Computed values

Crystal & Space group & Functional & Result \\
\hline
Tm₂Te₄SO₁₄ & P1̄ & r2SCAN meta-GGA & hole mass m_h at 20 degrees from [11̄1] 3.7 m_e; hole mass m_h at 24 degrees from [111̄] 6.2 m_e; hole mass m_h at 18 degrees from [011] 12 m_e \\
BaSr2Sc2O6 & I4/mmm & r2SCAN meta-GGA & basal-plane hole effective mass 1.0 m_e \\
sodium silver manganese chloride (Na₂AgMnCl₅) & Cmc2₁ & r2SCAN+U & hole eff. mass (b direction) 2.8 m_e; a-axis hole mass m_h,a 7.0 m_e; effective hole mass along the crystallographic c axis 19 m_e \\
TlMn₃(BO₃)₄ & C2 & r2SCAN+U & effective hole mass along a direction tilted 19° from the c axis 1.5 m_e; hole effective mass at 19° from the a* axis 5.5 m_e; hole eff. mass (b direction) 5.8 m_e \\